Simulation summary

compound & space group & case & functional & remark & result \\
\hline
Zr$_4$Al$_3$ & P6/mmm & - & rev-vdW-DF2 & - & V/N 19.6 A^3/atom \\
low-density amorphous InGaZnO$_4$ (4.75 g/cm³) & - & O atom (bonded to 2 In and 2 Zn; 2.73 Å from the defect) at an O vacancy (charge +2; the missing O was bonded to 1 In, 1 Ga and 1 Zn; nearest metals Zn at 1.7 Å, In at 2.3 Å, Ga at 2.3 Å, Ga at 3.3 Å and Zn at 3.5 Å) & DFT-r2SCAN & not checked against measurements; a learned potential made the glass; without the cell's charged background, about 0.2 eV higher per unit of positive charge; with the core hole its sign may differ & initial-state O 1s core-level shift (CLS) from the mean O binding energy in the defect-free film 0.71 eV; initial-state O 1s core-level shift (CLS) from the same atom's binding energy in the pristine structure 0.38 eV \\
Pt(111)/wz-Al$_{0.67}$Sc$_{0.33}$N(0001)/Pt(111) heterostructure under short-circuit conditions & - & 8 cation planes thick, ordered alloy with zigzag chains of the rarer cation, fcc Pt strained to fit the film, single domain, with 1 N added for each outermost cation at its top interface, at the bottom electrode & spin-polarized r2SCAN+rVV10 on geometries relaxed without spin & the same calculation in r2SCAN+rVV10 missed its lab check; an interface reacted; includes any change in the interface's bonding & ΔΦ$_B$ for electrons (P away from electrode − P toward electrode) -0.37 eV \\
Zn/Ta co-doped zinc-blende GaN (8.33% Zn and 4.17% Ta, as fractions of cation sites) & - & zero stress, one Ga$_{42}$Zn$_4$Ta$_2$N$_{48}$ special quasirandom structure (SQS) & DFT (LDA) & not checked against measurements & lattice constant a 4.480 Å \\
C54 TiSi2 & Fddd & Mo on Ti's site & RPBE & not checked against measurements & relaxation volume ΔV$_{rel}$ -3.1 Å³; rate of change of formation energy with (001) in-plane biaxial tensile strain 41 meV/%; strain derivative of the defect formation energy under uniaxial tension along [100] 19 meV/% \\
gaseous ZnMe2(PH3) & - & name: dimethyl(phosphine)zinc & ωB97M-V//ωB97X-D3(BJ) & - & E(cation, optimized) − E(cation, neutral geometry) -1.01 eV \\
H-covered Mo$_5$Si$_3$(110) surface with Si termination (atomic H adlayer) & - & slab area 1.01 × 10⁻¹⁴ cm² per cell & rev-vdW-DF2 & - & WF at 8.0 per nm² 4.84 eV; mean Bader charge per adsorbate at 8.0 per nm² -0.51 e; WF at 9.9 per nm² 4.80 eV; mean Bader charge per adsorbate at 9.9 per nm² -0.51 e; WF at 11.9 per nm² 4.74 eV; mean Bader charge per adsorbate at 11.9 per nm² -0.48 e \\
CO on the TiN(111) surface passivated by a complete layer of NH where the next N layer would be & - & intact molecule, surface coverage 1.08 nm^-2 & RPA@PBEsol//r2SCAN+rVV10 & not checked against measurements; an idealized termination; a bond of the surface opens & adsorption energy, defined as E(adsorbate/surface) − E(surface) − E(free adsorbate) -0.22 eV \\
4H-silicon carbide & P6$_3$mc & O replacing C, at the h site of C, total magnetic moment 0 μ_B for q = +2 and 1 μ_B for q = +1 & DD-r2SCAN & other motions may carry the capture; the carrier moves to other atoms on the way, and a lower barrier may exist; such barriers missed their lab check, and real ones can be far lower & Marcus activation energy for electron capture by the defect in charge state +2 0.15 eV \\
hexagonal niobium diboride & - & - & RPBE & not checked against measurements & S$_F$, summed over both spins 49.9 Å⁻²; mean Fermi velocity v$_F$ 8.61 ×10⁵ m/s; density of states at the Fermi level 0.356 states/(eV atom) \\
pristine W(110) & - & reaction Hf(OtBu)4 → C16H35HfO4* + H* (by C-H scission; Hf(OtBu)4 = tetrakis(tert-butoxo)hafnium) at a full inhibitor layer of butanethiol (bound by BuSH → C4H9* + S* + ½ H2; 2.7 per nm²), less one molecule per cell,, 1.48 nm² of surface per supercell & r2SCAN+rVV10 & - & reacting C-H distance at the transition state 1.53 Å; reacting H-W distance at the transition state 1.83 Å; reacting C-W distance at the transition state 2.42 Å \\
alpha-Al2O3 & R-3c & Gd on Al's site, with the pure elements as reservoirs & DFT-HSE06 & the guest's 4f shell is frozen; not checked against measurements & defect formation energy at mid-gap 1.82 eV; lowest-formation-energy charge state at midgap 0.00 e; defect formation energy at the valence band maximum (q = +2) 0.97 eV; defect formation energy at the valence band maximum (q = +1) 1.35 eV; defect formation energy at the valence band maximum (q = 0) 1.82 eV \\
gaseous ScMe⁺ & - & doublet, cation of: methylscandium & ωB97X-D3(BJ) & - & vibrational zero-point energy 0.897 eV; lowest normal-mode frequency (harmonic) 245 cm^-1; highest harmonic vibrational frequency 3107 cm^-1 \\
CH3CH2CH2CH2 adsorbed on Ni/Si-terminated NiSi(111) & - & - & RPBE//rev-vdW-DF2 & the same calculation in rev-vdW-DF2 missed its lab check & formation energy ΔE$_f$ with respect to gaseous CH$_4$ and H$_2$ 2.48 eV \\
beta-silicon nitride & P6$_3$/m & Ta at an interstitial site, most favourable atomic arrangement for each defect charge & DD-r2SCAN & the supercell may bias an open shell's anisotropy; not checked against measurements & minimum principal component of the elastic dipole tensor, charge state +2, Fermi level at the valence band maximum (positive for expansion) 3.8 eV; middle eigenvalue of the elastic dipole tensor, charge state +2, E$_F$ at the valence band maximum (positive for lattice expansion) 7.9 eV; largest principal value of the elastic dipole tensor in charge state +2 with the Fermi level at the VBM (positive for lattice expansion) 7.9 eV \\
the bcc Mo(110) / about 15 Å of melt-quenched TiN / bcc Mo(110) junction & - & the lowest in energy of 3 small samples, listed from the bottom up, close-packed rows parallel & DFT-PBEsol & the same calculation in r2SCAN missed its lab check; a learned potential made the glass & rigid W$_{sep}$ at the weakest rigid cut 4.75 J m-2; work of separation after relaxation at the weakest rigid cleavage plane 3.78 J m-2; rigid W$_{sep}$ at the lower Mo/TiN interface 4.88 J m-2; unrelaxed separation work between the TiN and the overlying Mo 6.10 J m-2 \\
Ge(100)-p(2×2) + 3.1 O/nm², adsorbed on the bare buckled-dimer surface & - & reaction H2O(g) → O(surface) + H2(g), periodic surface cell, 1.28 nm² in area & RPBE//r2SCAN+rVV10 & r2SCAN+rVV10 missed its lab check on metals; a rebuilt layer, which a real surface needn't reach & integral reaction energy at this coverage, averaged from zero coverage 0.12 eV \\
the gas-phase reaction GeMe3(OiPr) → GeMe2(OiPr) + Me & - & - & a collision-limit estimate on CCSD(T)//PBE0-D3(BJ) & not checked against measurements & log10 of an upper bound on the high-pressure rate constant in s⁻¹ at 200 °C -18.6; log10 of an upper bound on the high-pressure rate constant in s⁻¹ at 300 °C -12.1; log10 of an upper bound on the high-pressure rate constant in s⁻¹ at 400 °C -7.6 \\
Al_3 on clean GaN(10-10) & - & prior to any reaction with the substrate & rev-vdW-DF2 & the same calculation in r2SCAN+rVV10 missed its lab check & energy of the heaped or upright form less the flat-lying form 1.11 eV \\
isolated slab with 6 metal-atom layers built from bulk ferroelectric Pca21 HfO$_2$ in the (001) orientation & - & [001] polar axis, two-sided NH$_3$ adsorption, 2 per side per 26 Å² cell, sides defined by the as-cut polarization & r2SCAN+rVV10 & not checked against measurements; the film left that phase as it relaxed, and what it became depends on the search & mean Bader charge of the cations in cation layer 1 from the face the polarization points toward 2.60 e; mean Bader charge of the cations in cation layer 2 from the face the polarization points toward 2.64 e; mean Bader charge of the cations in cation layer 3 from the face the polarization points toward 2.64 e; mean Bader charge of the cations in cation layer 4 from the face the polarization points toward 2.64 e; mean Bader charge of the cations in cation layer 5 from the face the polarization points toward 2.64 e; mean Bader charge of the cations in cation layer 6 from the face the polarization points toward 2.60 e \\
amorphous In-Zn-O with In:Zn = 5:1 & - & In atom (bonded to 6 O at 2.06 to 2.33 Å), defect-free, melt-quenched sample 2 & DFT-r2SCAN & such values missed their lab check, which had only other elements; a learned potential made the glass & indium-115 quadrupolar coupling C_Q 220 MHz; asymmetry η$_Q$ of the quadrupole coupling tensor 0.89 \\
CH$_3$C(CH$_3$)CH$_3$(a) → CH$_3$C(CH$_2$)CH$_3$(a) + H(a) on the Si-terminated (112) face of the tetragonal polymorph of WSi$_2$ & - & - & optB88-vdW//rev-vdW-DF2 & the same calculation in rev-vdW-DF2 missed its lab check & forward barrier E$_a$,fwd, referenced to the adsorbed reactant 1.87 eV \\
reaction MoH(NH2)Cp2* + H* → Mo(NH2)Cp2* + H2* on Mo/N-terminated β-Mo2N(001) & - & - & rev-vdW-DF2 & this method missed its lab check; further bonds break past the saddle & E$_a$ relative to separately adsorbed reactants 1.28 eV \\
Si(111)–OH (one Si–OH bond on each surface Si) & - & Mo atom (in ClMoO2; bonded to 2 O and Cl, and to O of the surface) of the adsorbed product of the step O-H* + MoO2Cl2 → O-MoO2Cl* + HCl, surface coverage 0.87 nm⁻² & r2SCAN+rVV10 & an idealized termination; the product may have lower forms & min. Mo-O bond distance 1.69 Å; longest Mo-O bond distance 1.71 Å; internuclear distance of the molybdenum-chlorine bond 2.25 Å; distance from adsorbate Mo to the bonded surface O atom 1.82 Å; height z (z = 0 at the top heavy atom of the adsorbate-free surface) 1.6 Å \\
alpha-quartz silica & P3$_2$21 & complex of Ge replacing Si and interstitial O, charge -1, spin 1/2, about C1 symmetry, nucleus: O with 2 Si at 1.60 to 1.61 Å, 2.76 Å from the atom with the most spin & r2SCAN on HSE06 geometries & in a test radical the isotropic part was over 25% off the all-electron value & isotropic ¹⁷O hyperfine constant A$_{iso}$ -6.60 MHz; ¹⁷O axial hyperfine parameter b with A∥ = a + 2b -1.80 MHz \\
Ga-doped ZnO (P63mc, 6.25% of Zn sites substituted, 2.6×10²¹ cm⁻³) & - & neutral dopants on a regular lattice, r2SCAN cell of the dopant-free crystal, SOC off & TASK on r2SCAN geometries & the same calculation in HSE06 missed its lab check & E$_F$ − E$_V$ 3.519 eV; absorption-edge blueshift 1.688 eV; electron Drude effective mass 0.556 m₀; bare plasma frequency ω$_p$ 2.56 eV \\
aqueous Si–N hydrolysis of the Si(NH$_2$)F$_2$-N(SiH$_3$)$_2$ cluster model of SiN_x with water as the attacking species & - & associative mechanism, in pure water, 3 extra water molecules treated explicitly & r2SCAN-D4/SMD//B3LYP-D4 & this method missed its lab check; the change with temperature is unreliable; probably overstates the barrier, as another protonated group would leave first; ωB97M-V's Si-N barriers are far below those from measured etch rates & decadic logarithm of the Eyring–Polanyi rate per bond in s⁻¹ at 80 °C in neat water 6.7; decadic logarithm of the Eyring–Polanyi rate per bond in s⁻¹ at 160 °C in neat water 6.3 \\
cubic boron phosphide & - & - & rev-vdW-DF2 & - & closest B–B separation 3.211 Å; closest B-P contact 1.967 Å; closest P–P separation 3.211 Å \\
m-ZrO$_2$ (space group P21/c) with substitutional La at 6.25% and Ti at 3.12% of cation sites plus charge-compensating vacancies at 1.56% of O sites & - & zero stress, one Zr$_{29}$La$_2$TiO$_{63}$ special quasirandom structure (SQS) & r2SCAN+rVV10 & - & effective coordination number of La 6.7; average bond length l$_{av}$ of La 2.375 Å; effective coordination number of Zr 6.6; average bond length l$_{av}$ of Zr 2.142 Å; effective coordination number of Ti 5.2; average bond length l$_{av}$ of Ti 1.963 Å \\
amorphous In-Ga-O with In:Ga = 1:1 & - & O atom (bonded to 3 In and 1 Ga; 3.08 Å from the defect) at an O vacancy (charge 0; the missing O was bonded to 3 In; nearest metals In at 1.8 Å, In at 2.0 Å, In at 2.0 Å, Ga at 3.2 Å and In at 3.6 Å) & HSE06 on r2SCAN geometries & such values missed their lab check; a learned potential made the glass; the sign means little, as η is near 1 & oxygen-17 quadrupolar coupling C_Q 1.61 MHz \\
slab model of the monoclinic Hf$_{0.5}$Zr$_{0.5}$O$_2$ (-111) surface (P21/c, free-standing, 5 cation layers) & - & Hf/Zr alternating plane by plane, after adsorption of 5 H$_2$O per side per 44 Å² cell & one-shot HSE06 on r2SCAN+rVV10 orbitals and geometries & not checked against measurements; some molecules are loosely bound and turn easily; sensitive to the arrangement of H; the k-mesh can miss a band edge & ionization energy (IE) on the side with the higher vacuum energy 6.67 eV; ionisation energy on the lower-vacuum-level side 6.58 eV; electron affinity χ on the side with the higher vacuum level 1.15 eV; electron affinity (EA) on the lower-vacuum-level side 1.06 eV; calculated energy gap (counting any surface states) 5.52 eV \\
OSG (SiCOH) with two methyl groups per three Si atoms (modeled as Si$_{27}$C$_{18}$O$_{45}$H$_{54}$) & - & reaction Si-CH3 + H2O → Si-OH + CH4 of one molecule with one Si-CH3 bond, attack on Si bonded to 3 O and 1 C, cleaving one typical 1.84 Å bond to C that carries 3 H and 1 Si, at 109°, 110° and 113° to that bond & r2SCAN on r2SCAN+rVV10 geometries & the same calculation in r2SCAN+rVV10 missed its lab check on reaction energies; the glass is a bond-switching model & reaction energy E$_{rxn}$ (w.r.t. the isolated molecule and bare glass, by-product outgassed, negative if downhill) -1.25 eV \\